First-principles data

## AlCrSe3 (No. 36)
r2SCAN+rVV10 results
formation energy: -0.9 eV per atom

## Ag4BiF10 (No. 87)
r2SCAN results
formation energy: -1.6 eV per atom

## K2PmSmS4 (No. 10)
r2SCAN+rVV10 results
formation energy: -2.2 eV per atom

## MnCoRhGe (No. 216)
r2SCAN results
formation energy: -0.4 eV per atom

## YCo2B2 (No. 139)
r2SCAN results
formation energy: -0.5 eV per atom

## Ca2LaIn9 (No. 123)
r2SCAN results
formation energy: -0.5 eV per atom

## PaTe3 (P21/m)
r2SCAN+rVV10 results
formation energy: -0.9 eV per atom

## NbW4Cr (No. 123)
r2SCAN results
formation energy: 0.1 eV per atom